Relaxed structures from a DFT study of Ni on Cd's site in Mg3CdTe4 (P-43m)

They can include metastable forms and reference structures, such as a clean host or a free molecule. Learned potentials proposed many of the starting structures, and made any amorphous part.

A periodic cell (Cd5Mg18NiTe24, net moment 2 μB), relaxed in r2SCAN+rVV10:
48
Lattice="6.4584 -6.4584 6.4584 6.4584 -6.4584 -6.4584 6.4584 12.9167 0" pbc="T T T"
Te 7.921 -4.986 -4.985
Te 11.432 5.002 -4.982
Te 11.259 -1.668 -4.84
Te 8.11 1.67 -4.841
Mg 9.627 -6.464 -3.299
Mg 6.45 -3.278 -3.302
Mg 12.915 3.29 -3.308
Mg 9.733 6.474 -3.29
Mg 9.685 0.002 -3.247
Te 11.231 -4.834 -1.673
Te 8.088 -1.675 -1.682
Te 11.284 1.68 -1.686
Te 8.138 4.833 -1.669
Te 4.83 -4.822 -1.637
Te 14.529 -1.631 -1.622
Te 4.84 1.629 -1.614
Te 14.545 4.821 -1.642
Te 1.589 -1.581 -1.479
Te 17.797 1.567 -1.447
Mg 9.671 -9.663 0.029
Cd 12.895 -6.425 -0.006
Mg 9.674 -3.236 0.006
Mg 16.193 -3.165 0.01
Cd 6.468 -0.052 -0.004
Cd 12.904 0.049 -0.012
Mg 3.174 3.17 0.01
Mg 9.699 3.236 0.007
Cd 6.481 6.426 0.001
Cd 12.918 6.456 0.006
Mg 9.704 9.662 0.027
Te 11.28 -1.62 1.622
Te 8.092 1.622 1.624
Te 11.262 -8.055 1.657
Te 8.082 -4.832 1.667
Te 4.844 -1.672 1.673
Te 14.522 1.672 1.667
Te 11.284 4.838 1.669
Te 8.111 8.062 1.664
Mg 12.917 -3.221 3.228
Mg 9.687 0.001 3.24
Mg 6.45 3.22 3.226
Mg 9.658 -6.463 3.294
Mg 6.447 -3.276 3.312
Mg 12.917 3.268 3.301
Mg 9.72 6.47 3.306
Te 8.086 -1.626 4.847
Te 11.286 1.627 4.854
Ni 12.929 6.441 6.328

A periodic cell (Cd5Mg18NiTe24, charge +2, net moment 2 μB), relaxed in r2SCAN+rVV10:
48
Lattice="6.4584 -6.4584 6.4584 6.4584 -6.4584 -6.4584 6.4584 12.9167 0" pbc="T T T"
Ni 12.911 6.46 -6.455
Te 7.939 -4.975 -4.982
Te 11.424 4.98 -4.984
Te 11.276 -1.656 -4.833
Te 8.095 1.656 -4.832
Mg 9.677 -6.509 -3.287
Mg 6.414 -3.245 -3.284
Mg 9.684 -0.002 -3.257
Mg 12.95 3.244 -3.286
Mg 9.696 6.513 -3.287
Te 11.229 -4.843 -1.684
Te 8.096 -1.688 -1.694
Te 11.273 1.685 -1.694
Te 8.143 4.843 -1.687
Te 4.809 -4.81 -1.639
Te 14.506 -1.619 -1.599
Te 4.868 1.621 -1.596
Te 14.561 4.81 -1.644
Te 1.495 -1.487 -1.454
Te 17.872 1.495 -1.455
Mg 9.681 -9.68 0.028
Cd 6.458 -6.459 -0.015
Cd 12.872 -6.42 -0.002
Mg 3.232 -3.233 0.026
Mg 9.681 -3.243 -0.015
Mg 16.134 -3.223 -0.034
Cd 6.515 -0.059 -0.009
Cd 12.864 0.057 -0.009
Mg 3.237 3.221 -0.032
Mg 9.691 3.242 -0.016
Cd 6.503 6.416 -0.002
Te 8.087 -4.841 1.646
Te 11.26 -1.629 1.627
Te 8.109 1.634 1.629
Te 11.285 4.842 1.646
Te 11.23 -8.054 1.669
Te 4.87 -1.69 1.664
Te 14.5 1.692 1.664
Te 8.137 8.058 1.667
Mg 12.915 -3.214 3.222
Mg 9.685 0 3.242
Mg 6.455 3.216 3.223
Mg 9.668 -6.409 3.295
Mg 6.508 -3.265 3.29
Mg 12.865 3.265 3.292
Mg 9.705 6.413 3.292
Te 8.078 -1.615 4.868
Te 11.295 1.615 4.868

A periodic cell (Cd5Mg18NiTe24, charge +2, net moment 4 μB), relaxed in r2SCAN+rVV10 with forces of up to 0.12 eV/Å left:
48
Lattice="6.4584 -6.4584 6.4584 6.4584 -6.4584 -6.4584 6.4584 12.9167 0" pbc="T T T"
Ni 6.453 -6.454 -6.452
Te 7.932 -4.992 -4.989
Te 11.438 4.994 -4.989
Mg 9.649 -6.491 -3.28
Mg 6.427 -3.276 -3.287
Mg 9.684 0.002 -3.266
Mg 12.941 3.275 -3.287
Mg 9.724 6.496 -3.28
Te 11.233 -4.831 -1.678
Te 8.096 -1.682 -1.699
Te 11.276 1.679 -1.697
Te 8.142 4.831 -1.681
Te 4.808 -4.804 -1.626
Te 14.526 -1.61 -1.608
Te 4.85 1.61 -1.604
Te 14.565 4.804 -1.631
Te 1.476 -1.471 -1.437
Te 17.89 1.477 -1.44
Cd 6.459 -6.46 -0.011
Cd 12.874 -6.422 -0.006
Mg 3.216 -3.212 0.014
Mg 9.675 -3.238 -0.004
Mg 16.168 -3.187 -0.011
Cd 6.503 -0.056 -0.012
Cd 12.87 0.05 -0.014
Mg 3.205 3.187 -0.011
Mg 9.697 3.238 -0.005
Mg 16.155 3.215 0.016
Cd 6.501 6.418 -0.007
Te 8.086 -4.835 1.636
Te 14.55 -4.793 1.61
Te 11.27 -1.62 1.629
Te 8.099 1.624 1.629
Te 4.818 4.796 1.61
Te 11.285 4.836 1.636
Te 11.245 -8.067 1.671
Te 4.853 -1.674 1.673
Te 14.515 1.675 1.672
Te 8.125 8.072 1.667
Mg 12.912 -3.221 3.228
Mg 6.456 3.224 3.227
Mg 9.643 -6.43 3.28
Mg 6.49 -3.282 3.28
Mg 9.684 0.002 3.252
Mg 12.881 3.283 3.282
Mg 9.727 6.434 3.275
Te 8.07 -1.629 4.867
Te 11.301 1.626 4.868

A periodic cell (Cd5Mg18NiTe24, charge -2), relaxed in r2SCAN+rVV10 with forces of up to 0.11 eV/Å left:
48
Lattice="6.4584 -6.4584 6.4584 6.4584 -6.4584 -6.4584 6.4584 12.9167 0" pbc="T T T"
Ni 12.909 6.444 -6.455
Te 7.889 -5.011 -4.996
Te 11.464 4.992 -4.992
Te 11.26 -1.663 -4.852
Mg 9.574 -6.408 -3.318
Mg 6.502 -3.323 -3.316
Mg 12.871 3.315 -3.32
Mg 9.789 6.398 -3.316
Mg 12.905 -3.228 -3.222
Mg 9.685 -0.001 -3.244
Mg 6.445 3.204 -3.221
Te 11.253 -4.848 -1.656
Te 8.076 -1.651 -1.662
Te 11.297 1.642 -1.661
Te 8.102 4.827 -1.665
Te 14.579 -1.644 -1.647
Te 4.771 1.621 -1.645
Te 14.575 4.785 -1.641
Te 11.25 8.12 -1.642
Mg 16.241 3.128 -0.088
Mg 9.577 9.772 -0.09
Cd 12.889 -6.498 0.01
Mg 9.665 -3.249 -0.002
Cd 6.401 -0.037 -0.012
Cd 12.957 0.018 -0.006
Mg 9.688 3.228 -0.011
Cd 6.47 6.476 0
Cd 12.911 6.452 -0.047
Mg 16.244 -3.142 0.064
Mg 3.115 3.126 0.072
Te 8.076 -4.836 1.644
Te 14.557 -4.809 1.607
Te 4.78 -1.66 1.644
Te 11.28 -1.635 1.622
Te 8.073 1.617 1.62
Te 14.577 1.645 1.647
Te 11.274 4.818 1.634
Te 8.112 8.098 1.648
Te 11.244 -8.118 1.655
Mg 9.667 -0.019 3.246
Mg 9.574 -6.563 3.298
Mg 6.347 -3.328 3.284
Mg 12.987 3.297 3.278
Mg 9.771 6.535 3.291
Te 8.067 -1.679 4.811
Te 11.272 1.646 4.806
Te 14.336 4.99 4.985
Te 11.467 7.893 4.99

A periodic cell (Cd5Mg18NiTe24, charge -1, net moment 1 μB), relaxed in r2SCAN+rVV10:
48
Lattice="6.4584 -6.4584 6.4584 6.4584 -6.4584 -6.4584 6.4584 12.9167 0" pbc="T T T"
Te 7.957 -4.937 -4.98
Te 11.402 4.963 -4.988
Te 11.279 -1.639 -4.832
Te 8.095 1.651 -4.831
Mg 9.606 -6.423 -3.312
Mg 6.485 -3.29 -3.306
Mg 12.888 3.312 -3.318
Mg 9.763 6.443 -3.309
Mg 12.908 -3.226 -3.219
Mg 9.689 0.008 -3.232
Mg 6.46 3.235 -3.219
Te 11.243 -4.833 -1.658
Te 8.086 -1.653 -1.658
Te 11.292 1.675 -1.664
Te 8.129 4.844 -1.66
Te 8.097 -8.097 -1.639
Te 4.823 -4.813 -1.635
Te 14.549 -1.634 -1.622
Te 4.825 1.64 -1.618
Te 11.39 -11.392 -1.455
Te 7.991 11.379 -1.487
Mg 9.719 -9.71 -0.019
Cd 6.46 -6.456 -0.001
Cd 12.889 -6.454 0.005
Mg 3.2 -3.198 -0.024
Mg 9.672 -3.236 0.011
Mg 16.198 -3.172 0.045
Cd 6.442 -0.036 0.005
Cd 12.93 0.044 -0.005
Mg 3.174 3.18 0.048
Mg 9.699 3.248 0.01
Cd 6.489 6.463 0.007
Te 11.284 -1.619 1.627
Te 8.089 1.632 1.63
Te 11.256 -8.074 1.663
Te 8.087 -4.826 1.669
Te 4.828 -1.664 1.672
Te 14.542 1.669 1.663
Te 11.283 4.839 1.667
Te 8.122 8.088 1.665
Mg 9.685 0.004 3.246
Mg 9.633 -6.496 3.314
Mg 6.414 -3.29 3.322
Mg 12.951 3.286 3.308
Mg 9.746 6.508 3.32
Te 8.089 -1.631 4.84
Te 11.284 1.635 4.842
Ni 6.479 -6.473 6.422

A periodic cell (Cd5Mg18NiTe24, charge +1, net moment 3 μB), relaxed in r2SCAN+rVV10 with forces of up to 0.11 eV/Å left:
48
Lattice="6.4584 -6.4584 6.4584 6.4584 -6.4584 -6.4584 6.4584 12.9167 0" pbc="T T T"
Ni 6.454 -6.455 -6.45
Te 7.933 -4.988 -4.992
Te 11.437 4.989 -4.992
Te 11.265 -1.669 -4.841
Te 8.106 1.67 -4.84
Mg 9.659 -6.491 -3.268
Mg 6.428 -3.259 -3.278
Mg 9.687 0.001 -3.257
Mg 12.941 3.259 -3.276
Mg 9.714 6.494 -3.268
Te 11.231 -4.828 -1.669
Te 8.096 -1.676 -1.692
Te 11.278 1.676 -1.689
Te 8.141 4.828 -1.673
Te 4.811 -4.804 -1.631
Te 14.523 -1.619 -1.618
Te 4.85 1.618 -1.616
Te 14.563 4.803 -1.633
Te 1.473 -1.471 -1.454
Te 17.89 1.476 -1.457
Mg 9.708 -9.697 0.026
Cd 6.458 -6.46 0.001
Cd 12.885 -6.415 0
Mg 9.682 -3.222 0.001
Mg 16.163 -3.197 -0.026
Cd 6.485 -0.056 -0.005
Cd 12.889 0.054 -0.005
Mg 3.209 3.197 -0.028
Mg 9.689 3.223 0
Cd 6.489 6.414 0
Mg 9.664 9.698 0.023
Te 8.089 -4.828 1.642
Te 11.279 -1.617 1.628
Te 8.091 1.621 1.627
Te 11.281 4.83 1.641
Te 11.252 -8.063 1.658
Te 4.837 -1.678 1.662
Te 14.531 1.681 1.663
Te 8.118 8.067 1.658
Mg 12.917 -3.215 3.223
Mg 9.685 0.002 3.237
Mg 6.452 3.216 3.223
Mg 9.653 -6.431 3.282
Mg 6.483 -3.267 3.285
Mg 12.885 3.268 3.285
Mg 9.717 6.432 3.28
Te 8.075 -1.621 4.854
Te 11.297 1.62 4.855

A periodic cell (Cd11Mg36NiTe48, net moment 2 μB), relaxed in r2SCAN+rVV10:
96
Lattice="6.4584 12.9167 6.4584 6.4584 6.4584 -12.9167 -6.4584 12.9167 -6.4584" pbc="T T T"
Te 1.472 20.843 -17.89
Mg 0.006 16.204 -16.209
Mg 3.236 12.907 -16.129
Mg 3.23 25.831 -16.141
Te 1.631 17.746 -14.554
Te 4.792 20.997 -14.578
Te 4.822 14.56 -14.545
Te 4.826 27.467 -14.545
Mg 3.217 9.699 -12.877
Cd -0.016 12.943 -12.918
Cd 6.46 12.931 -12.906
Mg -3.227 16.142 -12.907
Mg 3.224 16.157 -12.916
Cd -0.003 19.372 -12.911
Cd 6.454 19.385 -12.916
Mg 3.222 22.596 -12.922
Te 4.825 11.297 -11.268
Te 1.633 14.562 -11.273
Te 8.102 14.561 -11.271
Te -1.638 17.742 -11.272
Te 4.821 17.746 -11.274
Te 1.631 21.01 -11.275
Te 8.109 21.003 -11.258
Te 4.822 24.188 -11.285
Te 8.1 27.454 -11.27
Mg 3.285 6.458 -9.741
Mg 6.459 9.63 -9.744
Mg -0.011 9.698 -9.67
Mg 3.231 12.928 -9.676
Mg -0.007 16.149 -9.673
Mg 6.465 16.157 -9.681
Mg 3.223 19.376 -9.677
Mg 0.005 22.609 -9.677
Mg 6.458 22.602 -9.678
Mg 3.242 25.844 -9.692
Mg -3.264 12.902 -9.628
Mg 9.721 19.396 -9.629
Te 4.826 8.09 -8.092
Te 8.085 11.245 -8.13
Te 1.641 11.285 -8.084
Te -1.637 14.548 -8.081
Te 4.83 14.562 -8.086
Te 1.626 17.748 -8.073
Te 8.094 17.749 -8.081
Te 4.813 21.016 -8.082
Te 1.644 24.215 -8.089
Te 8.087 24.198 -8.074
Te 4.833 27.512 -8.128
Te 11.335 20.955 -7.933
Mg 3.24 9.686 -6.454
Cd 0.007 12.917 -6.452
Cd 6.486 12.92 -6.472
Mg 9.751 16.209 -6.452
Cd 6.453 19.382 -6.451
Cd 0.021 6.437 -6.448
Mg -3.21 9.677 -6.425
Mg -3.29 16.086 -6.445
Mg 3.231 16.15 -6.449
Cd -0.017 19.374 -6.431
Mg 3.221 22.61 -6.442
Te 11.448 17.902 -4.975
Te 1.644 8.092 -4.812
Te -1.618 11.284 -4.808
Te 4.843 11.292 -4.828
Te 1.64 14.551 -4.816
Te 8.135 14.581 -4.844
Te -1.673 17.704 -4.827
Te 4.823 17.746 -4.813
Te 1.623 21.024 -4.79
Te 8.075 21.015 -4.802
Te 4.803 24.22 -4.803
Mg -3.282 12.921 -3.283
Mg -0.014 3.187 -3.164
Mg 3.228 6.453 -3.21
Mg 0.013 9.691 -3.213
Mg 3.242 12.918 -3.226
Mg -0.011 16.137 -3.23
Mg 6.476 16.149 -3.235
Mg 3.225 19.372 -3.213
Mg 0.02 22.641 -3.167
Te 8.135 17.746 -1.662
Te 1.628 4.823 -1.618
Te 4.823 8.101 -1.621
Te 1.651 11.289 -1.62
Te 4.838 14.558 -1.635
Te 1.629 17.724 -1.629
Te 4.828 20.999 -1.617
Te 1.581 24.256 -1.471
Mg 3.245 9.703 0.026
Cd 6.465 12.923 0.01
Mg 3.236 16.14 0.011
Cd 0.002 19.368 0.003
Te 4.843 11.3 1.668
Te 8.094 14.547 1.661
Te 4.84 17.714 1.664
Ni 6.457 12.915 6.326

A periodic cell (Cd11Mg36NiTe48, charge -1, net moment 1 μB), relaxed in r2SCAN+rVV10:
96
Lattice="6.4584 12.9167 6.4584 6.4584 6.4584 -12.9167 -6.4584 12.9167 -6.4584" pbc="T T T"
Te 1.506 20.883 -17.86
Te 1.628 17.745 -14.579
Mg 3.214 16.162 -12.937
Cd -0.008 19.372 -12.94
Mg 3.222 22.595 -12.939
Te 4.819 11.287 -11.281
Te 1.634 14.562 -11.286
Te -1.638 17.747 -11.281
Te 4.816 17.746 -11.289
Te 1.625 21.01 -11.284
Te 8.106 20.996 -11.264
Te 4.82 24.184 -11.292
Mg 6.496 9.625 -9.771
Mg 6.418 29.143 -9.784
Mg 3.232 12.918 -9.698
Mg -0.012 16.141 -9.684
Mg 6.462 16.162 -9.69
Mg 3.223 19.378 -9.686
Mg 6.467 22.602 -9.684
Mg 3.241 25.846 -9.696
Mg 9.686 25.822 -9.687
Mg 9.749 19.422 -9.613
Te 4.824 8.096 -8.12
Te 1.637 11.285 -8.097
Te 8.08 11.262 -8.12
Te -1.647 14.551 -8.095
Te 4.822 14.56 -8.1
Te 1.625 17.746 -8.087
Te 8.093 17.744 -8.096
Te 4.811 21.018 -8.085
Te 1.638 24.218 -8.089
Te 8.093 24.192 -8.076
Te 4.832 27.503 -8.125
Te 11.369 20.887 -7.945
Mg 3.24 9.678 -6.476
Ni -6.425 12.933 -6.509
Cd -0.011 12.914 -6.461
Cd 6.481 12.916 -6.478
Mg 3.231 16.15 -6.456
Cd 6.469 19.384 -6.454
Mg 9.734 22.562 -6.484
Cd 6.439 25.848 -6.471
Mg -3.298 16.08 -6.422
Mg 9.752 16.208 -6.443
Cd -0.008 19.384 -6.435
Mg 3.222 22.617 -6.435
Te 11.428 17.883 -5.006
Te 1.64 8.099 -4.825
Te -1.637 11.279 -4.821
Te 4.831 11.287 -4.834
Te 1.639 14.55 -4.823
Te 8.118 14.567 -4.85
Te -1.655 17.719 -4.842
Te 4.821 17.747 -4.817
Te 1.622 21.022 -4.799
Te 8.092 21.025 -4.812
Te 4.806 24.227 -4.804
Mg -3.299 12.957 -3.313
Mg 9.77 19.337 -3.325
Mg 3.221 6.457 -3.219
Mg 0.001 9.7 -3.233
Mg 6.462 9.697 -3.223
Mg 3.242 12.92 -3.226
Mg -0.018 16.137 -3.233
Mg 6.483 16.152 -3.235
Mg -3.228 19.365 -3.233
Mg 3.221 19.38 -3.214
Mg 6.444 22.604 -3.226
Mg 0.039 22.666 -3.157
Mg 3.151 25.777 -3.142
Te -1.656 14.533 -1.658
Te 8.128 17.756 -1.662
Te 1.633 4.817 -1.636
Te -1.637 8.102 -1.641
Te 4.82 8.105 -1.63
Te 1.645 11.287 -1.63
Te 4.841 14.558 -1.633
Te 1.629 17.721 -1.628
Te -1.642 21.007 -1.649
Te 4.815 21.01 -1.616
Te 1.515 24.276 -1.487
Cd 0 6.46 -0.001
Mg 3.245 9.711 0.024
Cd -0.002 12.939 -0.005
Cd 6.466 12.927 0.037
Mg 3.238 16.14 0.021
Mg 9.679 16.139 0.001
Cd -0.001 19.385 -0.001
Cd 6.468 19.356 -0.004
Mg 3.186 22.645 -0.022
Te 1.639 8.102 1.637
Te 1.642 21.007 1.643
Te 4.829 11.292 1.661
Te 8.103 14.56 1.664
Te 4.848 17.718 1.659
Mg 6.405 16.066 3.32

A periodic cell (Cd11Mg36NiTe48, charge +1, net moment 3 μB), relaxed in r2SCAN+rVV10:
96
Lattice="6.4584 12.9167 6.4584 6.4584 6.4584 -12.9167 -6.4584 12.9167 -6.4584" pbc="T T T"
Ni 0.003 19.36 -19.361
Mg 0.019 16.169 -16.17
Mg 3.205 19.353 -16.166
Mg 3.233 12.914 -16.136
Te 4.817 14.563 -14.555
Te 4.799 21.004 -14.572
Te 1.62 17.749 -14.545
Te 4.83 27.457 -14.542
Mg 3.25 9.664 -12.887
Cd -0.003 12.924 -12.912
Cd 6.459 12.948 -12.914
Mg 3.228 16.151 -12.912
Cd -0.001 19.373 -12.889
Cd 6.458 19.372 -12.915
Mg 3.222 22.59 -12.915
Cd 6.457 25.808 -12.915
Te 4.834 11.29 -11.291
Te 1.633 14.555 -11.275
Te 8.099 14.563 -11.273
Te -1.641 17.739 -11.27
Te 4.818 17.748 -11.274
Te 1.632 21.009 -11.271
Te 8.115 21.007 -11.256
Te 4.824 24.181 -11.287
Te 8.084 27.452 -11.284
Mg 3.244 6.486 -9.706
Mg -0.005 9.694 -9.676
Mg 6.435 9.666 -9.71
Mg -3.252 12.944 -9.661
Mg 3.233 12.919 -9.684
Mg -0.001 16.152 -9.678
Mg 6.456 16.152 -9.689
Mg 3.219 19.374 -9.677
Mg 9.709 19.356 -9.661
Mg 6.45 22.593 -9.68
Mg 3.234 25.823 -9.697
Te 4.835 8.08 -8.087
Te 1.644 11.278 -8.096
Te 8.097 11.251 -8.123
Te -1.627 14.54 -8.08
Te 4.828 14.558 -8.093
Te 1.624 17.75 -8.071
Te 8.083 17.754 -8.081
Te 4.806 21.015 -8.082
Te 1.636 24.204 -8.097
Te 8.109 24.169 -8.081
Te 4.821 27.489 -8.121
Te 11.435 20.852 -7.928
Mg 3.232 3.234 -6.452
Cd 0.002 6.461 -6.453
Mg 3.237 9.691 -6.457
Cd 0.027 12.915 -6.457
Cd 6.472 12.918 -6.477
Mg -3.251 16.127 -6.481
Mg 3.228 16.146 -6.455
Mg 9.707 16.169 -6.487
Cd 6.43 19.377 -6.457
Mg 3.211 22.606 -6.452
Mg -3.255 9.709 -6.427
Cd -0.019 19.38 -6.44
Te -4.975 14.406 -4.975
Te 11.415 17.888 -4.965
Te 1.639 8.095 -4.821
Te -1.627 11.291 -4.832
Te 4.843 11.289 -4.832
Te 1.643 14.55 -4.822
Te 8.126 14.569 -4.837
Te -1.664 17.71 -4.818
Te 4.814 17.746 -4.817
Te 1.619 21.031 -4.783
Te 8.076 21.005 -4.827
Te 4.791 24.205 -4.8
Mg 0.018 3.202 -3.197
Mg 3.229 6.46 -3.221
Mg 0.004 9.692 -3.224
Mg 6.458 9.687 -3.226
Mg 3.238 12.915 -3.235
Mg 0 16.132 -3.233
Mg 6.457 16.145 -3.243
Mg 3.216 19.367 -3.218
Mg -0.028 22.632 -3.199
Te 8.11 17.741 -1.66
Te 1.621 4.831 -1.621
Te 4.819 8.099 -1.626
Te 1.642 11.289 -1.635
Te 4.83 14.554 -1.645
Te 1.628 17.723 -1.63
Te 4.791 21.028 -1.625
Te 1.49 24.348 -1.486
Mg 3.228 9.695 0.006
Cd 6.458 12.919 -0.022
Mg 3.233 16.134 -0.002
Te 4.836 11.298 1.632
Te 8.083 14.543 1.63
Te 4.83 17.71 1.658
Mg 3.224 6.46 3.226

A periodic cell (Cd5Mg18NiTe24, charge +1, net moment 3 μB), relaxed in HSE06 with forces of up to 0.13 eV/Å left:
48
Lattice="6.4584 -6.4584 6.4584 6.4584 -6.4584 -6.4584 6.4584 12.9167 0" pbc="T T T"
Ni 12.91 6.462 -6.452
Te 7.944 -4.974 -4.973
Te 11.421 4.977 -4.97
Te 11.263 -1.668 -4.84
Te 8.108 1.67 -4.839
Mg 9.674 -6.503 -3.258
Mg 6.416 -3.245 -3.264
Mg 9.686 0.001 -3.257
Mg 12.956 3.244 -3.264
Mg 9.698 6.507 -3.256
Te 11.235 -4.828 -1.673
Te 8.094 -1.674 -1.689
Te 11.279 1.674 -1.687
Te 8.137 4.829 -1.675
Te 4.81 -4.806 -1.625
Te 14.518 -1.617 -1.619
Te 4.854 1.615 -1.619
Te 14.564 4.807 -1.628
Te 1.491 -1.485 -1.465
Te 17.87 1.495 -1.471
Mg 9.698 -9.688 0.044
Cd 6.458 -6.459 0.002
Cd 12.889 -6.412 -0.001
Mg 9.686 -3.22 -0.003
Mg 16.153 -3.208 -0.04
Cd 6.489 -0.051 -0.004
Cd 12.885 0.049 -0.003
Mg 3.221 3.206 -0.04
Mg 9.684 3.221 -0.003
Cd 6.485 6.41 -0.002
Mg 9.67 9.692 0.034
Te 8.09 -4.828 1.633
Te 11.277 -1.616 1.627
Te 8.093 1.618 1.628
Te 11.284 4.826 1.632
Te 11.254 -8.055 1.657
Te 4.845 -1.681 1.661
Te 14.522 1.68 1.662
Te 8.12 8.059 1.656
Mg 12.914 -3.215 3.22
Mg 9.685 0.001 3.238
Mg 6.454 3.216 3.22
Mg 9.661 -6.42 3.273
Mg 6.502 -3.257 3.272
Mg 12.876 3.261 3.278
Mg 9.707 6.413 3.267
Te 8.073 -1.617 4.855
Te 11.3 1.616 4.854

A periodic cell (Cd5Mg18NiTe24, net moment 2 μB), relaxed in HSE06:
48
Lattice="6.4584 -6.4584 6.4584 6.4584 -6.4584 -6.4584 6.4584 12.9167 0" pbc="T T T"
Te 7.942 -4.965 -4.967
Te 11.414 4.98 -4.966
Te 11.262 -1.662 -4.839
Te 8.105 1.665 -4.84
Mg 9.632 -6.463 -3.293
Mg 6.451 -3.273 -3.294
Mg 12.914 3.283 -3.3
Mg 9.729 6.472 -3.287
Mg 9.685 0.003 -3.246
Te 11.235 -4.834 -1.668
Te 8.088 -1.67 -1.678
Te 11.284 1.675 -1.679
Te 8.132 4.835 -1.666
Te 4.829 -4.825 -1.636
Te 14.53 -1.633 -1.621
Te 4.841 1.632 -1.615
Te 14.545 4.823 -1.639
Te 1.606 -1.6 -1.502
Te 17.782 1.584 -1.474
Mg 9.67 -9.66 0.035
Cd 6.459 -6.461 0.01
Cd 12.897 -6.426 -0.008
Mg 9.674 -3.235 0.005
Mg 16.186 -3.173 0.012
Cd 6.47 -0.046 -0.005
Cd 12.901 0.042 -0.012
Mg 3.181 3.176 0.011
Mg 9.696 3.237 0.005
Cd 6.478 6.427 -0.001
Mg 9.706 9.657 0.034
Te 11.278 -1.622 1.624
Te 8.094 1.624 1.625
Te 11.268 -8.056 1.655
Te 8.084 -4.828 1.666
Te 4.844 -1.667 1.667
Te 14.522 1.666 1.66
Te 11.283 4.833 1.666
Te 8.105 8.062 1.661
Mg 12.918 -3.219 3.227
Mg 9.687 0.002 3.24
Mg 6.449 3.22 3.225
Mg 9.666 -6.459 3.288
Mg 6.448 -3.266 3.304
Mg 12.915 3.259 3.294
Mg 9.712 6.467 3.298
Te 8.088 -1.626 4.848
Te 11.285 1.627 4.854
Ni 12.927 6.444 6.333

A periodic cell (Cd5Mg18NiTe24, charge -1, net moment 1 μB), relaxed in HSE06:
48
Lattice="6.4584 -6.4584 6.4584 6.4584 -6.4584 -6.4584 6.4584 12.9167 0" pbc="T T T"
Te 7.977 -4.913 -4.951
Te 11.377 4.945 -4.956
Te 11.282 -1.632 -4.831
Te 8.089 1.645 -4.832
Mg 9.613 -6.423 -3.305
Mg 6.482 -3.282 -3.297
Mg 12.885 3.306 -3.31
Mg 9.753 6.445 -3.299
Mg 12.909 -3.226 -3.221
Mg 9.687 0.008 -3.228
Mg 6.46 3.236 -3.22
Te 11.25 -4.832 -1.653
Te 8.086 -1.651 -1.653
Te 11.292 1.669 -1.658
Te 8.121 4.842 -1.654
Te 8.095 -8.093 -1.641
Te 4.826 -4.816 -1.635
Te 14.547 -1.633 -1.626
Te 4.827 1.64 -1.619
Te 11.381 -11.381 -1.476
Te 1.552 -1.549 -1.515
Mg 9.72 -9.71 -0.024
Cd 6.461 -6.457 0.001
Cd 12.888 -6.459 0.003
Mg 3.199 -3.2 -0.027
Mg 9.673 -3.236 0.01
Mg 16.192 -3.177 0.044
Ni 0.028 -0.021 -0.018
Cd 6.443 -0.034 0.006
Cd 12.93 0.04 -0.004
Mg 3.182 3.187 0.046
Mg 9.699 3.247 0.008
Cd 6.49 6.467 0.007
Te 11.283 -1.62 1.627
Te 8.09 1.632 1.629
Te 11.258 -8.076 1.659
Te 8.086 -4.823 1.665
Te 4.825 -1.66 1.665
Te 14.543 1.667 1.656
Te 11.283 4.834 1.663
Te 8.118 8.089 1.664
Mg 9.686 0.004 3.244
Mg 9.638 -6.493 3.304
Mg 6.411 -3.287 3.315
Mg 12.953 3.283 3.302
Mg 9.745 6.508 3.313
Te 8.089 -1.631 4.837
Te 11.284 1.636 4.841

A periodic cell (Cd5Mg18NiTe24, charge -2), relaxed in HSE06:
48
Lattice="6.4584 -6.4584 6.4584 6.4584 -6.4584 -6.4584 6.4584 12.9167 0" pbc="T T T"
Ni 12.909 6.444 -6.456
Te 7.897 -5.006 -4.989
Te 11.457 4.986 -4.987
Te 11.259 -1.659 -4.854
Mg 9.571 -6.411 -3.326
Mg 6.495 -3.331 -3.323
Mg 12.871 3.319 -3.325
Mg 9.789 6.399 -3.324
Mg 12.905 -3.228 -3.225
Mg 9.683 -0.004 -3.24
Mg 6.446 3.206 -3.224
Te 11.255 -4.849 -1.659
Te 8.07 -1.654 -1.661
Te 11.297 1.641 -1.66
Te 8.102 4.829 -1.664
Te 14.57 -1.641 -1.646
Te 4.783 1.619 -1.645
Te 14.57 4.793 -1.635
Te 11.252 8.109 -1.635
Mg 16.239 3.128 -0.084
Mg 9.577 9.77 -0.087
Cd 12.887 -6.496 0.005
Mg 9.664 -3.25 -0.005
Cd 6.4 -0.04 -0.011
Cd 12.958 0.019 -0.007
Mg 9.69 3.23 -0.01
Cd 12.909 6.449 -0.041
Cd 6.47 6.475 -0.003
Mg 16.246 -3.137 0.066
Mg 3.11 3.119 0.07
Te 8.075 -4.835 1.637
Te 14.556 -4.816 1.605
Te 4.79 -1.662 1.643
Te 11.279 -1.632 1.618
Te 8.073 1.614 1.615
Te 14.566 1.645 1.645
Te 11.277 4.818 1.632
Te 8.106 8.088 1.644
Te 11.249 -8.108 1.65
Mg 9.671 -0.014 3.248
Mg 9.572 -6.559 3.3
Mg 6.35 -3.33 3.292
Mg 12.991 3.304 3.288
Mg 9.777 6.537 3.296
Te 8.069 -1.668 4.815
Te 11.278 1.642 4.813
Te 14.351 4.985 4.984
Te 11.457 7.903 4.989
